a-SiO2 with 4.1 surface OH sites per nm², etch step (*O)SiCl3 + HCl(g) + H2O(g) → *OH + H2O(g) + SiCl4(g) (HCl breaking the last Si-O back bond, with H2O as the proton's relay; once the site has reacted with 2 HCl), attack on the 1.61 Å bond of the Si with pre-reaction bonds to O (1.61 Å) and Cl (2.01, 2.03, 2.04 Å), in a cell of 1.45 nm²
functional: HSE06-D3(BJ)//r2SCAN+rVV10
remark: not checked against measurements; a proton is already shared or passed in the adsorbed state; one patch of a glass that a learned potential made; one site of one small amorphous model; the surface is metastable, as it has a lower form
combined adsorption energy E_ads of both molecules in the pre-reaction complex (negative if favourable): -1.09 eV